{"compound": "glassy InGaZnO₄", "system": "Ga atom (bonded to 5 O; 2.67 Å from the defect) at interstitial H (charge -1; as a hydroxyl; nearest metals Zn at 2.3 Å, Ga at 2.3 Å, In at 2.6 Å, Ga at 2.7 Å and Ga at 3.2 Å)", "method": "LAK on r2SCAN geometries", "remark": "such values missed their lab check; a learned potential made the glass; it may ionize in a larger cell; metals trap two of the electrons, and in HSE06 such forms are almost never as stable as charge +1; includes a lasting rearrangement of the glass", "quadrupole interaction constant C_Q of the ⁷¹Ga nucleus [MHz]": 22.4}